Calculated properties

compound & space group & case & method & calculated lowest direct bandgap [eV] & ΔE vs. the undeformed cell [meV per atom] & shearing stress (τ) [GPa] \\
\hline
InGaBi$_{2}$S$_{2}$ (indium gallium bismuth sulfide) & Cm & shear strain of +3.38% between the [001] and [010] directions & HSE06+D3(BJ) & 0.738 & 2.045 & 0.733 \\